First-principles data

| compound | symmetry | functional | low-frequency dielectric constant |
|---|---|---|---|
| Ag₂LiRhH₆ | No. 164 | r2SCAN | 11 |